Computed values

- bare Rh(111), surface Rh atom (bonded to 9 Rh, and to C of the adsorbate; 0.1 Å above the adsorbate-free surface's top heavy atom; one of 5 alike) beside the adsorbed product of the step Ru(dmbd)(CO)3 → Ru(dmbd)(CO)2* + CO* (dmbd = 2,3-dimethylbutadiene), coverage 1.01 per nm²: r2SCAN ΔSCF on r2SCAN+rVV10 geometries (remark: its lab check passed, but had no case like this; the product may have lower forms) core-level Rh 3d5/2 binding energy (from the Fermi level, calibrated to one measured line) 306.92 eV, core-level Rh 3d5/2 binding-energy shift (relative to the substrate's own line) -0.30 eV, initial-state part of the Rh 3d5/2 shift (relative to the substrate's own line) -0.44 eV, final-state (screening) part of the Rh 3d5/2 shift (relative to the substrate's own line) 0.14 eV